Calculated properties

We ran PET-OMat-S (machine-learned potential) on Eu2O2Se (No. 164) (+1.5% [11-20] uniaxial strain) and found that its cell volume per atom is 19.4 Å³/atom.
We ran HSE06 hybrid DFT on Ba2Sc2O5 (No. 123) and found that its cell volume per atom is 15.7 Å³/atom.